Compound	Symmetry	Functional	Shortest At–neighbor distance in the first coordination shell [Å]	Longest At–neighbour distance in the first coordination sphere [Å]
Cs2Li3At5	C2/m	DFT-HSE06	2.801	2.858